Calculated properties

Compound	Case	Theory	Remark	Result
V_O in a-InGaZnO4 (cooling rate 3 K/ps)	168-atom cell, configuration 6	DD-PBE0	a learned potential made the glass; not checked against measurements	long-range migration barrier from the deepest site (charge +2) 1.54 eV
hydrogen interstitial (H_i) in amorphous In-Ga oxide with In:Ga = 1:5	180-atom cell, configuration 3	DD-PBE0	a learned potential made the glass; the activation energy is too high, to judge by measurements; the highest saddle's energy is only estimated	long-range migration barrier from the deepest site (charge +1) 1.80 eV
hydrogen interstitial (H_i) in amorphous In-Ga oxide with In:Ga = 1:2	180-atom cell, configuration 3	r²SCAN	a learned potential made the glass; the activation energy is too high, to judge by measurements	long-range migration barrier from the deepest site (charge +1) 1.11 eV
H at an interstitial site in amorphous In-Ga-Zn oxide (In:Ga:Zn = 1:1:2 at. ratio)	162-atom cell, configuration 6	DD-PBE0	a learned potential made the glass; the activation energy is too high, to judge by measurements	long-range migration barrier from the deepest site (charge +1) 1.34 eV
interstitial H in amorphous In-Zn oxide (In:Zn = 1:1)	162-atom sample no. 4	HSE	a learned potential made the glass; the activation energy is too high, to judge by measurements; corrected for the glass's own relaxation	long-range migration barrier from the deepest site (charge +1) 1.49 eV